DFT results

compound; symmetry; system; functional; result
Ga5As3Sb2; Cm; -; PBE+D3(BJ); calculated occupied-unoccupied gap 0.000 eV
LiNbO3-type TaLiO₃; -; neutral Ta on the Li site (Ta_Li), vs. pure elements, 40 atoms/cell; MACE-MPA-0 (machine-learned potential); formation energy 3.78 eV
InGa2Al3As3P3; P1; -; DFT-PBEsol; calculated band gap 1.05 eV
(001) ordered W₀.₅Mo₀.₅ surface; Imma, no. 74; 17.8 Å thick film; DFT-PBEsol; "⟨d_NN⟩ 2.683 Å; film thickness t from the outermost nuclear positions 15.46 Å; closest atom–atom distance 2.626 Å"